According to AM05, Hf6N2O (P-31m) (at 5 GPa) has an electronic DOS in a window of about ±0.2 eV centered on the Fermi energy of 0.658 states/eV per atom.

At the r2SCAN level, VMnIrNi (Pmmm, no. 47) (ε = +2% along [100], all other strain components zero) (remark: doubtful) shows an electronic DOS in a window of about ±0.2 eV centered on the Fermi energy of 0.767 states/eV per atom, a mean Fermi velocity ⟨v$_F$⟩ of 3.211 10⁵ m/s, a spin polarisation in the vicinity of the Fermi level of -45.44 %, a largest atomic spin magnetic moment of 3.487 μ_B, an elastic strain energy of 4.167 meV/atom and a uniaxial normal stress (compression negative) of 5.056 GPa.